According to DFT-PBEsol, TlSbF6 [C2/m] (+1% biaxial strain in the (001) plane) has a calculated VBM–CBM gap of 4.21 eV.